Simulation summary

PBEsol (partly with r2SCAN force constants) + T-matrix and Boltzmann transport run on zinc blende AlSb, As-on-Sb substitution, charge state q = 0 (remark: the same calculation in r2SCAN missed its lab check) finished: defect density required to reduce the lattice thermal conductivity by 10% at 300 K = 2.7e+19 cm^-3, defect density required to reduce the lattice thermal conductivity by 50% at 300 K = 5e+20 cm^-3
PBEsol (partly with r2SCAN force constants) + T-matrix and Boltzmann transport run on zinc-blende InAs (F-43m), Y on In's site, neutral (remark: the same calculation in r2SCAN missed its lab check; the host's gap nearly or wholly closes in this functional) finished: defect density required to reduce the lattice thermal conductivity by 10% at 300 K = 6.4e+18 cm^-3, defect density required to reduce the lattice thermal conductivity by 50% at 300 K = 1.3e+20 cm^-3
r2SCAN + T-matrix and Boltzmann transport run on zincite (ZnO), Zr-on-Zn substitution, direction-averaged, defect charge +2, carrier-phonon scattering not included (remark: this method missed its lab check on dopants that give free carriers; the defect's scattering is probably a little low; the change in the bonds probably reaches beyond the atoms calculated) finished: defect density required to reduce the lattice thermal conductivity by 10% at 300 K = 8.9e+18 cm^-3, defect density required to reduce the lattice thermal conductivity by 50% at 300 K = 1.9e+20 cm^-3
r2SCAN + T-matrix and Boltzmann transport run on wurtzite AlN, Y-on-Al substitution, direction-averaged value for charge-neutral defects (remark: this method missed its lab check) finished: defect density required to reduce the lattice thermal conductivity by 10% at 300 K = 2.4e+18 cm^-3, defect density required to reduce the lattice thermal conductivity by 50% at 300 K = 5.1e+19 cm^-3